Simulation summary

the Ru/a-TiO/Ru junction with an approximately 7 Å film of melt-quenched TiO between hcp Ru(0001) slabs (minimum-energy sample out of 3 small ones, bottom layer first, close-packed directions ∥) was studied in LAK + Landauer transport (remark: the same calculation in r2SCAN missed its lab check on sharp joins of pure metals; a learned potential made the glass), where its specific resistance equals 12.8 fΩ m², its mean reflection coefficient for electrons equals 95.6 % and its areal Landauer conductance equals 0.07481 ×10¹⁵ S/m².

Within r2SCAN-D4//ωB97X-D3(BJ), the gas-phase dissociative ionization e⁻ + HfCp2Me2 → HfCpMe2⁺ + Cp + 2 e⁻ (remark: not checked against measurements) is found to have a thermochemical threshold at 0 K of 10.22 eV.

Li migration by the interstitial mechanism in 4H-SiC in P63mc (path: the lowest for long-range travel within one plane, charge +1) was studied in PBEsol (remark: a rival form or path lies close; not checked against measurements), where its lowest eigenvalue of the saddle-point elastic dipole tensor relative to the orientation-averaged ground state (positive for lattice expansion) equals -2.8 eV, its intermediate principal component of the activation elastic dipole, saddle point minus orientation-averaged ground state (positive if it expands the crystal) equals 4.3 eV and its largest eigenvalue of ΔP_ij = P_ij(saddle) − ⟨P_ij(ground state)⟩ averaged over orientations (positive for lattice expansion) equals 5.1 eV.

Within B2GP-PLYP-D3(BJ)//ωB97X-D3(BJ), the gas-phase dissociative electron attachment e⁻ + AlMe2(iPr) → AlMe(iPr) + CH3⁻ (remark: not checked against measurements) is found to have a thermochemical threshold at 0 K of 3.48 eV.

Within PBEsol, Cu5Sn2Te7 in C2 (r2SCAN-relaxed structure, b < c < a) (remark: without dispersion, so weakly bound layers or chains may lie too far apart) is found to have a resistivity-mean free path product ρλ in the constant-λ approximation (from the orientationally averaged conductivity) of 43.0 ×10⁻¹⁶ Ω m².

The reaction Si-N + HF → Si-F + H-N of one molecule with one Si-N bond in Si2N2O (amorphous) (one site selected as typical, initial bond length 1.75 Å, attacked Si linked to 2 O and 2 N, leaving-group N to 3 Si at 131° and 132° to the bond being broken) was studied in PBE0-D3(BJ) on r2SCAN+rVV10 geometries (remark: a learned potential made the glass), where its theoretical zone-centre energy gap of the cell prior to the molecule's arrival equals 5.91 eV, its theoretical band gap E_g of the simulation cell (Γ point, pre-reactive complex) equals 5.85 eV, its theoretical E_g(Γ) at the transition state equals 5.84 eV and its theoretical cell bandgap at the Γ point after the reaction equals 5.96 eV.

BiI3-type VI3 was studied in optB88-vdW//rev-vdW-DF2 (remark: not checked against measurements; open d shells are described poorly without a U), where its formation free energy at 200 °C including harmonic vibrational contributions, with solid V and I2 gas at 1 bar as reference states equals -0.564 eV per atom, its formation free energy at 300 °C including harmonic vibrational contributions, with solid V and I2 gas at 1 bar as reference states equals -0.506 eV per atom and its formation free energy at 400 °C including harmonic vibrational contributions, with solid V and I2 gas at 1 bar as reference states equals -0.448 eV per atom.

the aqueous conversion of [Cr(HPO4)(H2O)5]⁺ (octahedral, quartet, ligand bound by 1 phosphoryl O, protonated at phosphoryl O) to [Cr(H2PO4)(OH)(H2O)4]⁺ (octahedral, quartet, ligand bound by 1 phosphoryl O, protonated at phosphoryl O ×2) (balanced by liquid water; ligand, in any protonation state: phosphate) was studied in ωB97M-V/SMD//B3LYP-D4 with 12 explicit outer waters and a learned potential's vibrations (remark: not checked against measurements; unsure by about 10 kJ/mol), where its standard Gibbs energy change at 25 °C equals 38.0 kJ/mol.

Within optB88-vdW//rev-vdW-DF2, Ru(chd)(CO)3 adsorbed on Al-terminated RuAl(100) precovered with 4.3 C2H5 per nm² (1.61 nm² cell, chd: 1,3-cyclohexadiene) (remark: the same calculation in rev-vdW-DF2 missed its lab check on clean surfaces) is found to have an adsorption energy, with more negative values meaning stronger binding of -0.91 eV and a shift in adsorption energy vs. the clean surface (positive if weaker) of 0.50 eV.

Within transition-state theory on ωB97M-V//r2SCAN+rVV10, the reaction Hacac → acac* + H* (by O-H scission; Hacac = acetylacetone (enol)) on amorphous Ta2O5 surface bearing 4.7 OH groups per nm² (surface cell area 1.27 nm², p = 10 Pa) (remark: r2SCAN+rVV10 missed its lab check on sticking probabilities; one patch of a glass that a learned potential made; the slab has a lower form; with estimated vibrations) is found to have a log10 k_fwd (k_fwd in s⁻¹, adsorbed reactant) at 250 °C of 10.1.

An In atom (bonded to 5 O; 2.65 Å from the defect) at interstitial H (charge +1; as a hydroxyl; nearest metals Ga at 2.4 Å, In at 2.6 Å, In at 2.6 Å, Zn at 2.7 Å and Zn at 2.9 Å) in amorphous In-Ga-Zn oxide (In:Ga:Zn = 1:3:6) was studied in HSE06 on r2SCAN geometries (remark: such values missed their lab check, which had only other elements; a learned potential made the glass), where its ¹¹⁵In NQCC (C_Q) equals 265 MHz.

Within HSE06, interstitial O in a stack of amorphous HfO2 between TiN(001) electrodes (3.2 Å inside the electrode from interface 1, 8.6×10¹³ per cm²) (remark: one site in one model; only its sign was checked against measurements) is found to have a ΔΦ_B,n (> 0 when the effective work function increases) of -0.01 eV.